Calculated properties

Crystal  Symmetry  Method  Result
Cs3Re4O4(PO4)3  P-43m  r²SCAN  nearest-neighbour P–O distance 1.55 Å; nearest-neighbour Re–O distance 2.07 Å; nearest-neighbour Cs–O distance 3.20 Å
monoclinic Bi3(O2)(PO4)3  C2, #5  r²SCAN  O–O nearest-neighbor distance 1.21 Å; nearest-neighbour P–O distance 1.54 Å; nearest-neighbour Bi–O distance 2.22 Å
orthorhombic CeNpPO  Cmc21, #36  r²SCAN+rVV10  nearest-neighbour Np–O distance 2.26 Å; nearest-neighbour Ce–O distance 2.46 Å; nearest-neighbour Np–P distance 2.79 Å
rhombohedral Li8TcO6  R-3, #148  r²SCAN  nearest-neighbour Li–O distance 1.87 Å; nearest-neighbour Tc–O distance 2.05 Å
cubic TiCoNiZn  F-43m, #216  r²SCAN  nearest-neighbour Co–Zn distance 2.52 Å; nearest-neighbour Ti–Ni distance 2.52 Å
triclinic C14H13NO3S  P-1, #2  r²SCAN+rVV10  nearest-neighbour H–N distance 1.02 Å; nearest-neighbour C–H distance 1.08 Å; nearest-neighbour C–O distance 1.22 Å; C–C nearest-neighbor distance 1.38 Å; nearest-neighbour O–S distance 1.44 Å
hexagonal ScMgGa  P63/mmc, #194  r²SCAN  nearest-neighbour Sc–Ga distance 2.75 Å; Mg–Mg nearest-neighbor distance 2.94 Å
cubic ZnPt12O16  Fm-3, #202  r²SCAN  nearest-neighbour Pt–O distance 1.98 Å; nearest-neighbour Zn–O distance 2.27 Å
cubic ZnSn2  Fm-3m, #225  r²SCAN  nearest-neighbour Zn–Sn distance 2.90 Å
hexagonal LaPd4Cu  P-6m2, #187  r²SCAN  nearest-neighbour Pd–Cu distance 2.64 Å; Pd–Pd nearest-neighbor distance 2.65 Å; nearest-neighbour La–Pd distance 3.10 Å
CeIn2  Imma  r²SCAN  In–In nearest-neighbor distance 2.90 Å; nearest-neighbour Ce–In distance 3.44 Å
tetragonal Sc4Ir3Zn  I4/mmm, #139  r²SCAN  nearest-neighbour Sc–Ir distance 2.78 Å; nearest-neighbour Sc–Zn distance 2.82 Å
chlorapatite (Ca5(PO4)3Cl)  P63/m, #176  r²SCAN  nearest-neighbour P–O distance 1.53 Å; nearest-neighbour Ca–O distance 2.29 Å; nearest-neighbour Ca–Cl distance 2.98 Å
Sr3Mn2HfO9  P-3m1  r²SCAN+U  nearest-neighbour Mn–O distance 1.88 Å; nearest-neighbour Hf–O distance 2.04 Å; nearest-neighbour Sr–O distance 2.67 Å
monoclinic LiCeCuS3  P21/m, #11  r²SCAN  nearest-neighbour Cu–S distance 2.27 Å; nearest-neighbour Li–S distance 2.50 Å; nearest-neighbour Ce–S distance 2.70 Å
Cr3NiRh12  P4/mmm  r²SCAN  nearest-neighbour Ni–Rh distance 2.65 Å; Rh–Rh nearest-neighbor distance 2.65 Å; nearest-neighbour Cr–Rh distance 2.66 Å